{"compound": "baddeleyite-type hafnium dioxide", "system": "Nb-on-Hf substitution complexed with a S-on-O substitution, charge 0, spin 1/2, on the O site with 3 Hf at a mean 2.08 Å, about C1 symmetry, nucleus: Nb with 6 O at 2.09 to 2.23 Å and 1 S at 2.31 Å, part of the defect and with the most spin", "method": "DFT-HSE06", "remark": "transition-metal guests' couplings missed their lab check; much of the isotropic part may be the PAW potential's error; the PAW potential put a test molecule's isotropic part far off; the orbital term is left out, and may be large", "smallest-magnitude ⁹³Nb A-tensor eigenvalue [MHz]": -76.9, "intermediate-magnitude principal value of the ⁹³Nb hyperfine tensor [MHz]": -185, "largest-magnitude principal value of the ⁹³Nb hyperfine tensor [MHz]": -404, "core spin-polarization correction to the Fermi-contact hyperfine parameter a_iso of ⁹³Nb [MHz]": -46.2}